Simulation summary

crystal & space group & system & method & remark & result \\
\hline
ZrWTe8 & P422 & +1.2% biaxial strain in the (001) plane & DFT-PBEsol & - & strain-induced change in total energy 2.455 meV per atom; ⟨σ_∥⟩ (tension positive) 1.153 GPa \\
tetragonal Sc2AlN3 & No. 119 & - & DFT-PBEsol & - & bulk modulus B 162 GPa \\
tetragonal KAgTe & No. 129 & ε_[100] = +0.5%, uniaxial & DFT-PBEsol & - & lattice constant c 7.861 Å; volumetric mass density 5.181 g/cc; mean NN distance 3.081 Å; smallest first-neighbour distance of tellurium 2.885 Å; longest Te bond length in the first coordination shell 2.893 Å; mean ε_trans -0.116 % \\
trigonal ordered Cd0.875Zn0.125S & No. 156 & constrained to the Cd7ZnSe8 lattice & DFT-PBEsol & - & calculated E_g 0.79 eV \\
trigonal Ga3PAs2 & No. 156 & - & DFT (r2SCAN) & doubtful: it includes the strain energy of another functional's geometry & enthalpy of formation -0.46 eV/atom \\
hexagonal ordered NbGe0.5Sn0.5 & No. 187 & - & PW91 & - & electronic density of states near the Fermi level (within about 0.2 eV) 0.664 states/eV per atom; mean Fermi velocity ⟨v_F⟩ 3.363 10⁵ m/s \\
tetragonal Hf3ZrSi4S4 & No. 107 & -1.6% (100) biaxial strain & DFT-PBE & doubtful & strain-induced change in total energy 8.130 meV per atom \\
monoclinic Fe2Pt3Ni & No. 10 & strained +1.5% in shear between [001] and [010] & DFT-PBEsol & - & net magnetic moment μ 1.30 μB/atom \\